First-principles data

DFT (r2SCAN) gives LaSi2/H-terminated diamond (111) an interface energy per unit area of -0.35 J/m2.